First-principles data

Q: What does optB88-vdW give for a thin film exposing the (010) face of LaPTe (about 8 Å thick, orientation given in the ordered crystal's axes, with selenium in place of the outermost tellurium)?
A: The ionization potential is 4.20 eV.

Q: What does r²SCAN+D3(BJ) give for substitutional tin on the titanium site (Sn_Ti) in L12 TiPt3 [Pm-3m, No. 221] (12.5% Sn doping)?
A: The density of states within about 0.4 eV of the Fermi level is 0.596 states/eV per atom.

Task: estimate the HSE06 result for a Sr2Ag2Ga(100) slab [C2/c, No. 15] (10.0 Å thick film).
Answer: work function 2.46 eV

Q: What does HSE06 give for a WIrCo2(110) slab [Cmcm, No. 63] (9.1 Å thick film) (remark: doubtful)?
A: The work function is 4.71 eV.

Q: What does PBEsol give for a TiIrZn2(110) slab [F-43m, No. 216] (8.6 Å thick film) (remark: doubtful: the cells may differ in a second way, such as a distortion that only some of them made, so their differences needn't come from the stated change)?
A: The density of states within about 0.2 eV of the Fermi level is 0.629 states/eV per atom.

Task: estimate the r²SCAN result for substitutional sulfur on the fluorine site (S_F) (2-fold site) in Zn2SiF8 [C2/m, No. 12] (1-in-24 replacement).
Answer: calculated widest gap near the Fermi level 2.455 eV and calculated gap between filled and empty levels 1.886 eV

Task: estimate the r²SCAN result for RbCoBiCl6 [P312].
Answer: volume 31.8 Å³ per atom

Q: What does Stillinger-Weber (force field) give for ordered Cd0.6Zn0.4Se0.2Te0.8 [R3m, No. 160]?
A: The volume is 30.4 Å³ per atom.

Task: estimate the BLYP result for substitutional zirconium on the tungsten site (Zr_W) in D019 WIr3 (1-in-6 replacement).
Answer: density of states within about 0.4 eV of the Fermi level 0.523 states/eV per atom

Q: What does HISS give for a thin film exposing the (0001) face of Fe7Ni2 (parent-cubic {111} orientation, with a thickness of about 7 Å)?
A: The net magnetic moment is 2.56 μB per atom.

Task: estimate the HSE06 result for an AlVO4(110) slab [Cmcm, No. 63] (4.5 Å thick film).
Answer: ionization potential 9.37 eV

Q: What does HSE06 give for a neutral interstitial hydrogen atom (H_i) in Pb3CdSSe3 [P1, No. 1] (32-atom supercell)?
A: The calculated widest gap near the Fermi level is 1.140 eV and the calculated gap between filled and empty levels is 0.000 eV.